First-principles data

| Compound | Symmetry | System | Theory | net spin magnetic moment per cell [Bohr magnetons] | Largest atomic spin magnetic moment [Bohr magnetons] |
|---|---|---|---|---|---|
| MgCdZnO3 | Cm | neutral Mg vacancy, under +1% of biaxial strain in the (11-20) plane, 24-atom cell | DFT (LDA) | 0.000 | 0.000 |